Computed values

| compound | case | method | remark | initial-state O 1s core-level binding energy shift relative to the O average in the defect-free film [eV] | ΔE$_{B}$(O 1s, initial state) with respect to the same site in the defect-free cell [eV] |
|---|---|---|---|---|---|
| amorphous InGaZnO$_{4}$ | O atom (neighbours Zn at 1.96 Å (which has 4 O), Zn at 1.97 Å (4 O), In at 2.06 Å (4 O); 2.31 Å from the defect) at interstitial H (charge -1; as H on metal; nearest metals In at 1.8 Å, Zn at 2.0 Å, In at 2.2 Å, In at 2.7 Å and Zn at 2.8 Å) | r²SCAN | not checked against measurements; a learned potential made the glass; usually not the lowest form at this charge; without the cell's charged background, about 0.2 eV higher per unit of positive charge; with the core hole its sign may differ | -0.49 | -0.90 |